First-principles data

## YLu2Sc3Pd6 (space group Immm)
optB88-vdW results
remark: doubtful: it includes the strain energy of another functional's geometry
mixing enthalpy with respect to Fm-3m YScPd2 and Fm-3m LuScPd2: 0.518 meV atom⁻¹